{"compound": "one N atom on free-standing monolayer h-BN with a six-atom pore (one ring) whose 6 edge atoms are each terminated by one H", "method": "r2SCAN+rVV10", "remark": "not checked against measurements", "further energy gain over its best ordinary site (at a site where it displaces an atom of the sheet, at coarser settings) [eV]": 3.08}